Simulation summary

DFT (PBEsol) run on In₂AgAuNi [P3m1], neutral Bᵢ, 30-atom supercell, elemental reference states (remark: doubtful: the cells may differ in a second way, such as a distortion that only some of them made, so their differences needn't come from the stated change) finished: formation enthalpy = 0.86 eV
PET-OMat-S (machine-learned potential) run on Al₆CuPt₃ [P3m1], neutral Ptᵢ, 40-atom supercell, elemental reference states finished: formation enthalpy = -1.58 eV
MACE-MPA-0 (machine-learned potential) run on SnGe4 [Cm], neutral Ge vacancy (site 3 of 8), 30-atom cell, Ge-rich (remark: doubtful: a label or description may not fit the structure that was computed) finished: formation enthalpy = 1.02 eV
r2SCAN meta-GGA run on Al₂Fe₆B [P6̄2m], neutral Al_Fe (13-fold site), 27-atom supercell, elemental reference states finished: formation enthalpy = 0.31 eV
HSE06 hybrid DFT run on TaRb₃S₂Se₂ [Fmm2], neutral Vac_Rb (next to 4 S and 2 Se), 32-atom supercell, elemental reference states (remark: doubtful: it includes the strain energy of another functional's geometry) finished: formation enthalpy = 3.91 eV
MACE-MPA-0 (machine-learned potential) run on Ni₃Pd₃FeMn [P4mm], neutral Fe_Ni (next to 2 Fe, 2 Mn, 6 Ni and 2 Pd), 32-atom supercell, elemental reference states finished: formation enthalpy = 0.21 eV
r2SCAN+SOC run on Sc₂Se [P3̄m1], neutral Vac_Sc, 27-atom cell, Se-rich growth conditions (remark: doubtful: it includes the strain energy of another functional's geometry) finished: formation enthalpy = 0.12 eV
DFT-LDA run on Si₂CGe [Pmc2₁], neutral Vac_Ge (site 2 of 2), 32-atom supercell, elemental reference states (remark: doubtful: it includes the strain energy of another functional's geometry) finished: formation enthalpy = 0.71 eV
DFT (PBEsol) run on ZnBeTe₂ [Cm], neutral Vac_Te (site 3 of 4), 32-atom supercell, elemental reference states finished: formation enthalpy = 3.15 eV
HSE06 hybrid DFT run on Al₃CuCo [R3m], neutral Vac_Al (next to 9 Al and 3 Cu), 35-atom supercell, elemental reference states (remark: doubtful: it includes the strain energy of another functional's geometry) finished: formation enthalpy = 0.87 eV
HSE06 hybrid DFT run on PdYAs [P4/nmm], neutral Heᵢ, 24-atom supercell, elemental reference states (remark: doubtful: it includes the strain energy of another functional's geometry) finished: formation enthalpy = 1.72 eV
N12 run on Ag₂Au₇ [P3̄1m], neutral Vac_Ag, 27-atom cell, Au-rich growth conditions (remark: doubtful: it includes the strain energy of another functional's geometry) finished: formation enthalpy = 0.93 eV